Simulation summary

Task: estimate the DFT-r2SCAN result for tetragonal Hf2Nb3H3 (P4/nmm).
Answer: net moment 0.00 μB/atom